Simulation summary

[DD-r2SCAN] Si-I, complex of H in an interstitial position and a substitutional Zn dopant, μ_tot(q = 0) = 1 μB, μ_tot(q = -1) = 0 μB (remark: such values missed their lab check): vertical PL energy, conduction band electron captured by the defect at q = 0 = 0.76 eV, vertical hole photoionization energy of the defect in charge state 0 = 0.39 eV
[HSE06] monoclinic HfO₂, Cd atom occupying a Hf lattice site, μ_tot(q = +2) = 2 μB, μ_tot(q = +1) = 1 μB (remark: the same atoms are lower as another defect; such energies were too low in their lab check): vertical PL energy, conduction band electron captured by the defect at q = +2 = 4.38 eV